Simulation summary

We ran r2SCAN on HSE06 geometries on Mg replacing Al complexed with O replacing N (MgAl–ON) in w-AlN (charge +1, spin 1/2, about Cs symmetry, nucleus: Al with 4 N at 1.89 Å, 2.89 Å from the atom with the most spin) (remark: rough, as it's sensitive to the k-mesh; the isotropic part lacks core polarization) and found that its isotropic ²⁷Al HFCC is 4.62 MHz and its b(²⁷Al) = (A_∥ − A_iso)/2 is 0.35 MHz.

We ran HSE on Ca replacing Al complexed with Ge replacing Al (CaAl–GeAl) in α-Al2O3 (No. 167) (charge +2, spin 1, about C1 symmetry, nucleus: Al with 6 O at 1.80 to 2.15 Å, 5.86 Å from the atom with the most spin) (remark: the isotropic part lacks core polarization) and found that its isotropic ²⁷Al HFCC is -12.3 MHz and its b(²⁷Al) = (A_∥ − A_iso)/2 is 0.28 MHz.